Ba3CaPt8 (R3m) by r²SCAN => nearest neighbours (Pt–Pt) 2.74 Å, nearest neighbours (Ba–Pt) 3.21 Å, nearest neighbours (Ca–Pt) 3.21 Å
cubic BiSnPd (F-43m) by r2SCAN+rVV10 => states at Fermi level with spin-orbit coupling 0.61 per eV per atom
PrCr4Al8 (I4/mmm) by r²SCAN => net moment without 4f moments 0.00 μB per formula unit
monoclinic MoV3Nb (C2/m) by r²SCAN => formation energy 0.0 eV per atom
rhombohedral AuAgPtPd (R3m) by r²SCAN => elastic constant (C11) 270 GPa, elastic constant (C12) 144 GPa, elastic constant (C13) 122 GPa, elastic constant (C33) 251 GPa, elastic constant (C44) 30.6 GPa, elastic constant (C14) -7.4 GPa
tetragonal HgCs2I2F2 (I4/mmm) by r2SCAN+rVV10 => mean Bader charge (Cs) 0.84 e, mean Bader charge (Hg) 0.82 e, mean Bader charge (I) -0.45 e, mean Bader charge (F) -0.81 e
ScHfPd4 (C2/m) by r²SCAN => resistivity times mean free path along worst axis 16.0 ×10⁻¹⁶ Ω m²
LiRhPtGa (F-43m) by r²SCAN => electrons per atom (filled shells, Rh 4d) 8.5, band centre from the Fermi level (filled shells, Rh 4d) -2.07 eV, electrons per atom (filled shells, Pt 5d) 9.1, band centre from the Fermi level (filled shells, Pt 5d) -3.34 eV, electrons per atom (filled shells, Ga 4s) 1.1, band centre from the Fermi level (filled shells, Ga 4s) -7.27 eV
monoclinic PdNiHf2 (C2/m) by r²SCAN => elastic constant (C46) -34.1 GPa
Sr3Ni6Si2P4 (Immm) by r²SCAN => states at the Fermi level 0.56 per eV per atom
orthorhombic VTi4B6 (Cmmm) by r²SCAN => elastic constant (C11) 581 GPa, elastic constant (C12) 69.9 GPa, elastic constant (C13) 99.9 GPa, elastic constant (C22) 485 GPa, elastic constant (C23) 132 GPa, elastic constant (C33) 420 GPa
triclinic AuRuP2O8 (P-1) by r²SCAN => sizes of spin moments (with spin-orbit coupling, Au) 0.39 μB, sizes of spin moments (with spin-orbit coupling, Ru) 1.13 μB
triclinic C22H38F6MnN8O4P (P-1) by r2SCAN+rVV10 => magnetic moment 0.1 μB per atom
monoclinic Sn2In8Mg (C2/m) by r²SCAN => formation energy 0.0 eV per atom
monoclinic CrMnBa2O6 (C2/m) by r²SCAN => mean spins with what they induce (Mn) 2.74 μB, mean spins with what they induce (Cr) 1.74 μB
orthorhombic Cu3Hf2Sc3 (Immm) by r²SCAN => states at the Fermi level 0.91 per eV per atom
Ni6Al3Si (P21/m) by r²SCAN => mean Bader charge (Ni) -1.03 e, mean Bader charge (Al) 1.92 e, mean Bader charge (Si) 0.40 e
orthorhombic MgEuSi (Pnma) by r²SCAN => elastic constant (C44) 49.0 GPa, elastic constant (C55) 35.3 GPa, elastic constant (C66) 50.4 GPa
monoclinic TiGaInF6 (C2) by r2SCAN + spin-orbit coupling => r2SCAN gap with the coupling 2.03 eV
tetragonal SnZrSc2N (P4/mmm) by r²SCAN => elastic constant (C11) 198 GPa, elastic constant (C12) 79.7 GPa, elastic constant (C13) 101 GPa, elastic constant (C33) 186 GPa, elastic constant (C44) 48.0 GPa, elastic constant (C66) 83.6 GPa
ZrNbMo2 (P4/mmm) by r²SCAN => formation energy 0.0 eV per atom
trigonal ErH3 by r²SCAN => formation energy -0.7 eV per atom
monoclinic NbNaF5 (C2/c) by r²SCAN => hole mass (along c) 6.0 m_e
orthorhombic Pt3Hf2 (Cmcm) by r²SCAN => electrons per atom (filled shells, Hf 5d) 2.9, band centre from the Fermi level (filled shells, Hf 5d) -3.30 eV, electrons per atom (filled shells, Pt 5d) 8.9, band centre from the Fermi level (filled shells, Pt 5d) -3.75 eV
orthorhombic RuNiSc (Imma) by r²SCAN => mean Bader basin volume (Sc) 10.7 Å³, mean Bader basin volume (Ni) 14.4 Å³, mean Bader basin volume (Ru) 19.2 Å³
tetragonal Ga2RuMgBa (P4/mmm), 99Ru Mössbauer spectrum by r²SCAN => isomer shift against Ru metal (Ru) -0.27 mm/s, quadrupole coupling (Ru) 0.14 mm/s, field gradient Vzz (Ru) 1.82 ×10²¹ V/m², field gradient's asymmetry (Ru) 0.00
triclinic V7Sb3O24 (P1) by HSE06 => calculated least direct gap 2.34 eV, calculated band gap with spin-orbit coupling 2.32 eV
monoclinic SrGeV2O8 (C2/m) by r²SCAN => nearest neighbours (V–O) 1.65 Å, nearest neighbours (Ge–O) 1.86 Å, nearest neighbours (Sr–O) 2.57 Å
tetragonal PdNi2Ti (P4/mmm) by r²SCAN => colour CIELAB (L*) 85, colour CIELAB (a*) -1, colour CIELAB (b*) -1, colour CIELAB (C*) 2
orthorhombic AlIr2Y2 (Immm) by r²SCAN => states at the Fermi level 0.46 per eV per atom
tetragonal Al2CuS4 (I-42m) by r²SCAN => permittivity at 633 nm (ε1) 2.7, permittivity at 633 nm (ε2) 1.3
Cu2Fe3V(PO4)6 (P1) by r2SCAN+U => electrons per atom (filled shells, Cu 3d) 9.2, band centre from the valence band top (filled shells, Cu 3d) -3.64 eV, electrons per atom (filled shells, Fe 3d) 5.6, band centre from the valence band top (filled shells, Fe 3d) -5.70 eV, electrons per atom (filled shells, V 3d) 2.8, band centre from the valence band top (filled shells, V 3d) -4.52 eV